| formula | space group | system | functional | result |
|---|---|---|---|---|
| Ni3PtCo2 | R-3m | (0001) facet, film 6.2 angstroms in thickness | GGA-PBEsol | mean density of states in a window of roughly ±0.2 eV centred on EF 1.349 states/eV per atom; largest on-site spin moment 1.924 μB |
| Ga6In3AlP10 | P1 | - | GGA-PBEsol | formation energy per atom -0.3 eV per atom |
| HfTa5Mo6 | Immm | (001) surface, 6.8 Å film | GGA-PBEsol | workfunction 4.8 eV |
| hexagonal YGaO3 | P63cm | - | GGA-PBEsol | electron effective mass m* 0.39 m_e |